AlZnCu₄ (space group C2/m), +0.75% biaxial strain in the (100) plane
functional: HSE06
calculated bandgap energy: 0.00 eV